Computed values

We ran r2SCAN on a Ga atom (neighbours O at 1.83, 1.85, 1.85 and 1.94 Å; nearest metal Zn at 2.86 Å; 4.21 Å from the defect) at an O vacancy holding two H (charge +1; as H2; the missing O was bonded to 2 In and 1 Ga; nearest metals In at 2.1 Å, Ga at 2.3 Å, In at 3.0 Å, Ga at 3.7 Å and Ga at 3.8 Å) in am-InGaZnO₄ (remark: not checked against measurements; a learned potential made the glass; it may ionize in a larger cell; this method's Ga and In couplings were 30 to 70% too small in two measured radicals; the isotropic part lacks core polarization; this form is never the stable one in HSE06) and found that its ⁶⁹Ga isotropic HFC constant is 131 MHz, its smallest-magnitude principal component of the ⁶⁹Ga HFC tensor is 129 MHz, its gallium-69 principal hyperfine parameter A of intermediate magnitude is 129 MHz and its ⁶⁹Ga hyperfine tensor eigenvalue of greatest magnitude is 134 MHz. We ran LAK on r2SCAN geometries on a Ga atom (neighbours O at 1.84, 1.87, 1.90, 2.00 and 2.10 Å; nearest metal Ga at 2.91 Å; 1.99 Å from the defect) at an O vacancy (charge +1; the missing O was bonded to 3 Ga; nearest metals Ga at 1.7 Å, Ga at 2.0 Å, Ga at 2.3 Å, Ga at 3.1 Å and Ga at 3.2 Å) in am-Ga₂O₃ (remark: not checked against measurements; a learned potential made the glass; the isotropic part lacks core polarization; this form is never the stable one in HSE06) and found that its ⁶⁹Ga isotropic HFC constant is 56.0 MHz, its smallest-magnitude principal component of the ⁶⁹Ga HFC tensor is 45.0 MHz, its gallium-69 principal hyperfine parameter A of intermediate magnitude is 47.0 MHz and its ⁶⁹Ga hyperfine tensor eigenvalue of greatest magnitude is 75.0 MHz. We ran LAK on r2SCAN geometries on a Ga atom (neighbours O at 1.86, 1.92, 1.92 and 1.94 Å; nearest metal Ga at 2.83 Å; 2.12 Å from the defect) at an O vacancy (charge +1; the missing O was bonded to 3 Ga and 1 Zn; nearest metals Ga at 1.7 Å, Ga at 2.1 Å, Ga at 2.1 Å, Zn at 2.7 Å and Ga at 3.5 Å) in amorphous Ga-Zn-O with Ga:Zn = 5:1 (remark: not checked against measurements; a learned potential made the glass; the isotropic part lacks core polarization; this form is never the stable one in HSE06) and found that its ⁶⁹Ga isotropic HFC constant is 176 MHz, its smallest-magnitude principal component of the ⁶⁹Ga HFC tensor is 144 MHz, its gallium-69 principal hyperfine parameter A of intermediate magnitude is 147 MHz and its ⁶⁹Ga hyperfine tensor eigenvalue of greatest magnitude is 236 MHz.